Computed values

| compound | system | functional | remark | thermodynamic energy threshold E_thr at 0 K [eV] |
|---|---|---|---|---|
| the gas-phase dissociative ionization e⁻ + TiCl3(NH3) → TiCl2(NH3)⁺ + Cl + 2 e⁻ | - | B2GP-PLYP-D3(BJ)//ωB97X-D3(BJ) | not checked against measurements | 11.27 |
| ion-pair production in the gas phase (e + ZrH2F2 → ZrH2F⁺ + F⁻ + e) | - | ωB97M-V//ωB97X-D3(BJ) | not checked against measurements | 11.08 |
| the gas-phase dissociative electron attachment e⁻ + IrFCl2 → IrCl2⁻ + F | - | PBE0-D3(BJ)//ωB97X-D3(BJ) | not checked against measurements | 0.27 |
| dissociative ionization of gas-phase SiF(NH2)2 by electron impact to give Si(NH2)2⁺ + F + 2e⁻ | - | PBE0-D3(BJ)//ωB97X-D3(BJ) | not checked against measurements | 12.64 |
| gas-phase dissociative ionization e⁻ + Al(C5Me5) → Al⁺ + C5Me5 + 2 e⁻ | - | B2GP-PLYP-D3(BJ)//ωB97X-D3(BJ) | not checked against measurements | 9.73 |
| the gas-phase dissociative ionization e⁻ + Ti(NMe2)(OH)2 → Ti(NMe2)(OH) + OH⁺ + 2 e⁻ | - | r2SCAN-D4//ωB97X-D3(BJ) | not checked against measurements | 18.25 |
| dissociative attachment process e + BHI2 → H⁻ + BI2 in the gas phase | - | PBE0-D3(BJ)//ωB97X-D3(BJ) | not checked against measurements | 3.55 |
| gas-phase dissociative electron attachment e⁻ + iPr-fmd → (CH3)2CHNCHNC(CH3)2⁻ + H | parent molecule: the neutral radical of the N,N'-diisopropylformamidinato ligand | PBE0-D3(BJ)//ωB97X-D3(BJ) | not checked against measurements | 1.44 |
| the gas-phase dissociative ionization e⁻ + NbEtF4 → NbF4⁺ + C2H5 + 2 e⁻ | - | ωB97M-V//ωB97X-D3(BJ) | not checked against measurements | 10.42 |
| dissociative ionization of gaseous Ga(O2CH)3 to Ga(O2CH)2⁺ + O2CH + 2e⁻ by electron impact | - | ωB97M-V//ωB97X-D3(BJ) | not checked against measurements | 11.73 |
| gas-phase dissociative electron attachment e⁻ + InMe(SMe) → InMe + SMe⁻ | - | CCSD(T)//ωB97X-D3(BJ) | not checked against measurements | -0.29 |
| NbOCl⁻ formation by electron attachment to gas-phase NbO2Cl with loss of a neutral oxygen atom | - | PBE0-D3(BJ)//ωB97X-D3(BJ) | not checked against measurements | 4.84 |